DFT results

- SiO2(101) surface (α-cristobalite) bearing 4.9 OH/nm² as single silanols, reaction Hf-O-H* + SiH3(NiPr2) → Hf-O-SiH3* + HNiPr2 (next cycle's ligand exchange; following O-H* + HfCl4 → O-HfCl3* + HCl and then O-HfCl3* + H2O → O-HfCl2(OH)* + HCl and then O-HfCl2(OH)* + H2O → O-HfCl(OH)2* + HCl and then O-HfCl(OH)2* + H2O → O-Hf(OH)3* + HCl; the grafted Hf is bonded to one O and one OH of the surface), cell cross-section 1.63 nm² parallel to the surface: transition-state theory on rev-vdW-DF2//r2SCAN+rVV10 (remark: r2SCAN+rVV10 missed its lab check on barriers) log10[k(100 °C)/s⁻¹], starting from the adsorbed state 8.4, log10[k(200 °C)/s⁻¹], starting from the adsorbed state 9.1, log10[k(300 °C)/s⁻¹], starting from the adsorbed state 9.6, log10[k(400 °C)/s⁻¹], starting from the adsorbed state 9.9
- otherwise clean Ge(001)-2×1, with one Sn atom as the first atom's partner in its dimer, reaction Cl* + H* → HCl(g) (recombinative desorption) at neighbouring atoms of two dimers in one row (Ge-Cl and Ge-H), 2.56 nm² cell: transition-state theory on r2SCAN+rVV10 (remark: this method missed its lab check on barriers; the products lie above the transition state) base-10 logarithm of the barrier-crossing rate constant in s⁻¹ at 300 °C 0.8, base-10 logarithm of the barrier-crossing rate constant in s⁻¹ at 400 °C 2.6, base-10 logarithm of the barrier-crossing rate constant in s⁻¹ at 500 °C 3.9
- H-covered Ge(001)-2×1, with one Ga atom as the first atom's partner in its dimer, reaction H* + H* → H2(g) (recombinative desorption) at neighbouring atoms of two dimers in one row (Ge-H and Ge-H), no H on Ga, 2.56 nm² cell: transition-state theory on rev-vdW-DF2//r2SCAN+rVV10 (remark: r2SCAN+rVV10 missed its lab check on barriers) base-10 logarithm of the barrier-crossing rate constant in s⁻¹ at 300 °C 2.2, base-10 logarithm of the barrier-crossing rate constant in s⁻¹ at 400 °C 3.8, base-10 logarithm of the barrier-crossing rate constant in s⁻¹ at 500 °C 5.1
- unpassivated Cu(111) surface, reaction F* + H* → HF (ligand's removal by adsorbed hydrogen; following HF → F* + H*), cell cross-section 0.88 nm² parallel to the surface: transition-state theory on RPBE//r2SCAN+rVV10 (remark: not checked against measurements) base-10 logarithm of the barrier-crossing rate constant in s⁻¹ at 100 °C 1.9, base-10 logarithm of the barrier-crossing rate constant in s⁻¹ at 200 °C 4.5, base-10 logarithm of the barrier-crossing rate constant in s⁻¹ at 300 °C 6.3, base-10 logarithm of the barrier-crossing rate constant in s⁻¹ at 400 °C 7.5
- Si(100)-(2×1), with one H on each dimer atom, etch step (*Si)SiCl3 → *SiCl + SiCl2(g) (SiCl2 leaving; once the site has reacted with 2 HCl), 1.18 nm² cell: transition-state theory on ωB97M-V//r2SCAN+rVV10 (remark: r2SCAN+rVV10 missed its lab check on barriers; the products lie above the transition state) log10 of the first-order rate constant k (s⁻¹) for crossing the barrier at 25 °C -13.5, log10 of the first-order rate constant k (s⁻¹) for crossing the barrier at 250 °C -1.9, log10 of the first-order rate constant k (s⁻¹) for crossing the barrier at 600 °C 4.3
- hydroxylated ZnO (wurtzite) (0001), 5.6 bridging OH/nm^2, reaction O-H* + AlCl3 → O-AlCl2* + HCl (first ligand exchange), cell cross-section 1.08 nm² parallel to the surface: transition-state theory on ωB97M-V//r2SCAN+rVV10 (remark: r2SCAN+rVV10 missed its lab check on barriers; the polar slab has an unscreened field) log10 k (s⁻¹) for barrier crossing starting from an intermediate, 100 °C -14.7, log10 k (s⁻¹) for barrier crossing starting from an intermediate, 200 °C -8.6, log10 k (s⁻¹) for barrier crossing starting from an intermediate, 300 °C -4.7, log10 k (s⁻¹) for barrier crossing starting from an intermediate, 400 °C -1.9
- otherwise clean Si(001)-2×1, with one Sn atom just under the site, reaction H* + H* → H2(g) (recombinative desorption) at neighbouring atoms of two dimers in one row (Si-H and Si-H), 2.36 nm² cell: transition-state theory on r2SCAN+rVV10 (remark: this method missed its lab check on barriers) base-10 logarithm of the barrier-crossing rate constant in s⁻¹ at 400 °C -1.3, base-10 logarithm of the barrier-crossing rate constant in s⁻¹ at 600 °C 2.1, base-10 logarithm of the barrier-crossing rate constant in s⁻¹ at 800 °C 4.2, base-10 logarithm of the barrier-crossing rate constant in s⁻¹ at 1000 °C 5.7
- otherwise clean Si(001)-2×1 with one P atom at the nearest like top-layer site not bonded to the site, reaction SiH2* → SiH* + H* (decomposition of an adsorbed fragment; the group's H moves to a surface Si atom that is bonded to its site) bridging neighbouring atoms of two dimers in one row (Si and Si), cell cross-section 2.36 nm² parallel to the surface: transition-state theory on RPBE//r2SCAN+rVV10 (remark: r2SCAN+rVV10 missed its lab check on barriers) base-10 logarithm of the barrier-crossing rate constant in s⁻¹ at 400 °C 7.0, base-10 logarithm of the barrier-crossing rate constant in s⁻¹ at 600 °C 8.4, base-10 logarithm of the barrier-crossing rate constant in s⁻¹ at 800 °C 9.4, base-10 logarithm of the barrier-crossing rate constant in s⁻¹ at 1000 °C 10.0
- a-Al2O3 with 7.2 OH/nm², etch step *Al + *OH + HF(g) + HF(g) → *Al-F + HF(g) + H2O(g) (HF turning OH into H2O, with a second HF as the proton's relay), simulation cell with a 1.11 nm² cross-section parallel to the surface: transition-state theory on RPBE//r2SCAN+rVV10 (remark: not checked against measurements; one patch of a glass that a learned potential made; other bonds change too; the products lie above the transition state; the surface is metastable, as it has a lower form) log10 of the kinetic constant in s⁻¹ for the adsorbed molecule passing over the barrier at 25 °C 5.5, log10 of the kinetic constant in s⁻¹ for the adsorbed molecule passing over the barrier at 250 °C 8.6, log10 of the kinetic constant in s⁻¹ for the adsorbed molecule passing over the barrier at 600 °C 10.3
- otherwise clean GaAs(111)A-2×2, reaction C2H5* → H* + C2H4(g) (β-hydride elimination; the group's β H atom goes to a surface Ga atom that is two bonds from its site) at two bonded surface atoms (Ga-C2H5 and bare As), cell cross-section 1.66 nm² parallel to the surface: transition-state theory on r2SCAN+rVV10 (remark: not checked against measurements) base-10 logarithm of the barrier-crossing rate constant in s⁻¹ at 400 °C 0.8, base-10 logarithm of the barrier-crossing rate constant in s⁻¹ at 550 °C 3.0, base-10 logarithm of the barrier-crossing rate constant in s⁻¹ at 700 °C 4.6
- otherwise H-covered Si(001)-2×1 with unrebonded SB steps, reaction Cl* + H* → HCl(g) (recombinative desorption) at two neighbouring atoms of a step's edge (Ge-Cl and Ge-H), 4.73 nm² cell: transition-state theory on r2SCAN+rVV10 (remark: this method missed its lab check on barriers; a spin crossing wasn't calculated; a state with two lone dangling bonds may have a lower, spin-polarized form; the products lie above the transition state; the saddle may be that of another motion) base-10 logarithm of the barrier-crossing rate constant in s⁻¹ at 400 °C -2.7, base-10 logarithm of the barrier-crossing rate constant in s⁻¹ at 600 °C 1.2, base-10 logarithm of the barrier-crossing rate constant in s⁻¹ at 800 °C 3.6, base-10 logarithm of the barrier-crossing rate constant in s⁻¹ at 1000 °C 5.3
- Mo(110) with 0.9 F per nm² on its terrace, etch step *MoOF2 + *F → MoOF3(g) (the Mo is an adatom, and takes F from the terrace), 1.12 nm² cell: transition-state theory on r2SCAN+rVV10 (remark: not checked against measurements; the products lie above the transition state) log10 of the first-order rate constant k (s⁻¹) for crossing the barrier at 25 °C 3.5, log10 of the first-order rate constant k (s⁻¹) for crossing the barrier at 250 °C 7.3, log10 of the first-order rate constant k (s⁻¹) for crossing the barrier at 600 °C 9.4